Calculated properties

r2SCAN meta-GGA predicts that NbMoN [P4/nmm, No. 129] has an energy given off on taking up solid Fe of 0.00 eV per atom and a mass that the first step takes up as Fe of 0.0 %.

r2SCAN meta-GGA gives U5ON3 [P2_1/m, No. 11] an energy given off on taking up solid Fe of 0.00 eV per atom and a mass that the first step takes up as Fe of 0.0 %.